With HSE06, we obtain for a calcium dopant on a lanthanum site in hexagonal La<sub>2</sub>O<sub>3</sub> in P-3m1, #164 a shortest Ca–O separation, defect charge +1 of 2.24 Å, an off-center displacement of Ca (charge state +1) of 0.30 Å, a shortest Ca–O separation, defect charge -1 of 2.29 Å and an off-center displacement of Ca (charge state -1) of 0.16 Å.